formula, system, functional, remark, internuclear distance of the silicon-hydrogen bond [Å], bond distance R(Si–Si) [Å], Si–Si_ads bond length [Å]
"Si(100)-(2×1), with one H on each dimer atom", "surface Si atom (bonded to H and 2 Si, and to Si of the adsorbate; 0.1 Å above the adsorbate-free surface's top heavy atom; one of 2 alike) beside reacted SiF2 (inserted into a surface Si-Si bond), coverage 0.85 per nm²", r²SCAN+rVV10, other products may be lower, 1.50, 2.35, 2.34